p(2×2) asymmetric-dimer model of clean Si(100), one impact of a neutral 35 eV Ar atom, perpendicular impact 0.1 Å from the middle of the biggest gap between the top atoms, trajectory 2.00 Å from Si 1.4 Å under the top and 0.10 Å from Si 2.7 Å under the top, substrate T = 0 K by r2SCAN molecular dynamics (remark: the slab is thin for this impact; one trajectory, not a mean) -> kinetic energy of all atoms neither sputtered nor reflected at the end of the run (702 fs) 2.35 eV, change in potential energy ΔU at the end of the trajectory, t = 702 fs 10.10 eV, final energy loss to the surrounding solid through damping after 702 fs 11.89 eV